We ran r2SCAN+rVV10 on FeScAlCrTe6 in P-1, no. 2 (remark: the magnetic order is undecided) and found that its max. atomic moment is 3.42 Bohr magnetons, its volume magnetization μ0M is 0.12 T and its energy change from FM to the most stable non-FM ordering is -182 meV per magnetic atom.
When Co4Ga in I4/m is calculated with r2SCAN meta-GGA, the max. atomic moment is 1.78 Bohr magnetons, the volume magnetization μ0M is 1.37 T, the abs(P(EF)) is 56 % and the energy change from FM to the most stable non-FM ordering is 90 meV per magnetic atom.
When NbFeSi in Pnma, no. 62 is calculated with r2SCAN meta-GGA, the max. atomic moment is 2.35 Bohr magnetons, the volume magnetization μ0M is 0.00 T, the abs(P(EF)) is 0.00 % and the energy change from FM to the most stable non-FM ordering is -66 meV per magnetic atom.
We ran r2SCAN+rVV10 on CuMgCrTe3 in C2/m, no. 12 (remark: the magnetic order is undecided) and found that its max. atomic moment is 3.51 Bohr magnetons, its volume magnetization μ0M is 0.00 T, its abs(P(EF)) is 0.00 % and its energy change from FM to the most stable non-FM ordering is -3 meV per magnetic atom.